Calculated properties

aqueous [Ti(C5H7O2)(H2O)4]²⁺, octahedral, doublet, ligand bound by 2 carbonyl O; ligand, in any protonation state: acetylacetonate by B3LYP-D4/C-PCM with no outer waters -> O-H bond length of the most positive H 0.972 Å, zero-point energy 550.9 kJ/mol, coordination number of Ti 6
hydroxylated monoclinic HfO2(-111) surface (2.3 terminal OH/nm², 2.3 bridging OH/nm²), C atom (in a molecule with no bond to the surface; bonded to 2 H and 2 C; one of 2 alike) of intact adsorbed Ru(EtCp)2, at a coverage of 0.76/nm² by r2SCAN on r2SCAN+rVV10 geometries -> Bader charge of C (ground state) 0.11 e, Bader charge of C (with the core hole, counting its charge) -1.07 e, adsorbate's gain of Bader electrons with the core hole (which overstates the charge transfer) 0.07, range of the initial-state C 1s shifts over the like atoms (highest less lowest) 0.07 eV
rutile GeO2 (space group P42/mnm), Sc on Ge's site, with the pure elements as reservoirs by rev-vdW-DF2 with HSE06 band edges (remark: not checked against measurements) -> formation energy with Fermi level in mid gap -3.08 eV, most stable charge with Fermi level in mid gap -1 e
Rh(111) (clean surface), ordered monolayer of the carboxylic acid C7H5F9O2 (R-COOH → RCOO* + ½ H2, R = 1H,1H,2H,2H-perfluorohexyl) by BEEF-vdW on rev-vdW-DF2 geometries (remark: not checked against measurements; a small difference, which magnifies errors) -> reaction energy per added molecule (on going from 2.30 to 2.68 per nm², negative if favourable) -1.5 eV, reaction energy per added molecule (on going from 2.68 to 3.22 per nm², negative if favourable) -0.9 eV
amorphous indium gallium zinc oxide with an atomic ratio of In:Ga:Zn = 10:1:1, O atom (of a hydroxyl; neighbours Zn at 2.09 Å (which has 5 O), In at 2.20 Å (6 O), In at 2.29 Å (5 O); H at 0.969 Å; 0.97 Å from the defect) at interstitial H (charge -1; as a hydroxyl; nearest metals Zn at 2.5 Å, In at 2.6 Å, In at 2.8 Å, In at 2.9 Å and In at 3.3 Å) by r2SCAN ΔSCF (remark: a learned potential made the glass; it may ionize in a larger cell; metals trap two of the electrons, and in HSE06 such forms are almost never as stable as charge +1; without the cell's charged background, about 0.2 eV higher per unit of positive charge) -> core-level O 1s binding-energy shift (relative to its element's mean in the defect-free film) 1.46 eV
reaction 2 MoOCl4(g) + 4 NH3(g) → Mo2N(s) + 3/2 N2(g) + 8 HCl(g) + 2 H2O(g) by RPBE//rev-vdW-DF2 (remark: this method missed its lab check, putting depositions too far uphill) -> electronic reaction energy 4.14 eV, reaction free energy with each gas at 1 bar (200 °C) -0.19 eV, reaction free energy with each gas at 1 bar (300 °C) -0.91 eV, reaction free energy with each gas at 1 bar (400 °C) -1.64 eV
α-cristobalite SiO2(101) with a surface Cl concentration of 4.9 × 10¹⁴ atoms/cm², etch step (*O)2SiCl2 + HCl(g) → (*O)SiCl3 + *OH (HCl breaking the Si-O back bond; once the site has reacted with 1 HCl), 1.63 nm² surface cell by transition-state theory on HSE06-D3(BJ)//r2SCAN+rVV10 (remark: r2SCAN+rVV10 missed its lab check on barriers) -> log10 of the rate of crossing the barrier in s⁻¹ (from the gas at 1 Torr, per free site, 25 °C) -23.5, log10 of the rate of crossing the barrier in s⁻¹ (from the gas at 1 Torr, per free site, 250 °C) -12.6, log10 of the rate of crossing the barrier in s⁻¹ (from the gas at 1 Torr, per free site, 600 °C) -6.8, log10 of the rate constant of crossing the barrier in s⁻¹ (from the adsorbed state, 25 °C) -16.4
Ru2Al3 (space group I4/mmm), Rh migration by the vacancy mechanism, starting from Rh on Al's site and a vacancy of Al, whose lowest pair has Rh moved to Ru's site by r²SCAN (remark: not checked against measurements; the host rearranges differently round the pair and the lone vacancy) -> solute-vacancy binding energy (positive if they attract) 0.79 eV